Ca4In3Sn in #123 / r²SCAN / calculated bandgap energy: 0.00 eV
KBa2Ni2F9 in #160 / HSE06 / calculated minimum vertical gap between the valence and conduction bands: 6.40 eV